Simulation summary

DFT-PBE predicts that rhombohedral NaBH₄ [R3̄m] has a calculated band gap E_g of 6.57 eV.
DFT-PBEsol predicts that SiO2 [I-4m2] has a calculated band gap E_g of 5.77 eV. Measurements on SiO2 (phase not stated) find a band gap of 9.0 eV (indirect).